{"compound": "amorphous InGaZnO4 with one added water molecule (intact or forming two hydroxyl groups)", "system": "charge 0, as two hydroxyls, with O bonded to Zn at 2.03 Å, Zn at 2.20 Å, In at 2.29 Å, and O bonded to In at 2.18 Å, In at 2.19 Å", "method": "r²SCAN", "remark": "a learned potential made the glass", "highest harmonic wavenumber of the defect's atoms, with the host held [cm-1]": 3542, "mean Bader charge of that O [e]": -1.27}
{"compound": "a-SiO2 with OH coverage of 4.1 nm⁻²", "system": "Br atom (in Br2Hf; bonded to Hf; one of 2 alike) of the adsorbed product of the step O-H* + O-HfBr3* → (O)2HfBr2* + HBr (earlier: HfBr4 binds at O-H and loses Br as HBr), coverage 0.69 per nm²", "method": "r2SCAN ΔSCF on r2SCAN+rVV10 geometries", "remark": "its lab check passed, but had no case like this; one small patch, and a learned potential made the glass; the surface is metastable, as it has a lower form; the product may have lower forms", "core-level Br 3d5/2 binding energy (from the vacuum level of the adsorbate-free surface, calibrated to one measured line) [eV]": 75.54}